Task: estimate the r2SCAN meta-GGA result for an isolated Ag solute atom in L12 ScAl<sub>3</sub> (remark: it replaces Al).
Answer: enthalpy of solution at saturation -0.15 eV and solute misfit volume 2.3 Å³ per solute atom

Q: What does r2SCAN meta-GGA give for an isolated Ta solute atom in L10 FePt (remark: it replaces Fe)?
A: The enthalpy of solution at saturation is 0.08 eV, the solute misfit volume is 4.6 Å³ per solute atom and the magnetic moment m of the solute is -0.3 μ_B.

Task: estimate the r2SCAN meta-GGA result for an isolated Ir solute atom in α-Ta<sub>3</sub>Ge (remark: it replaces Ge).
Answer: enthalpy of solution at saturation 1.09 eV and solute misfit volume 2.1 Å³ per solute atom

Q: What does r2SCAN meta-GGA give for an isolated Mo solute atom in Bi1 O2 Y2 in No. 139 (remark: it replaces Bi)?
A: The enthalpy of solution at saturation is 2.78 eV, the solute misfit volume is 7.4 Å³ per solute atom and the magnetic moment m of the solute is 3.1 μ_B.

Task: estimate the r2SCAN meta-GGA result for an isolated Al solute atom in B2 La3 Ni13 in No. 191 (remark: it replaces Ni).
Answer: enthalpy of solution at saturation 0.09 eV and solute misfit volume 3.5 Å³ per solute atom

Task: estimate the r2SCAN meta-GGA result for a dilute Ge solute in Ti2AlN in P63/mmc (remark: it replaces Al).
Answer: enthalpy of solution at saturation 0.21 eV and solute misfit volume -2.2 Å³ per solute atom

Q: What does r2SCAN meta-GGA give for dilute Hf incorporated on the Cr sublattice in tetragonal Cr<sub>2</sub>B?
A: The enthalpy of solution at saturation is 2.63 eV and the solute misfit volume is 9.9 Å³ per solute atom.

Q: What does r2SCAN meta-GGA give for a dilute Cu solute in SrRh2Ga2 in Fddd (remark: it replaces Rh)?
A: The enthalpy of solution at saturation is 0.55 eV and the solute misfit volume is -1.0 Å³ per solute atom.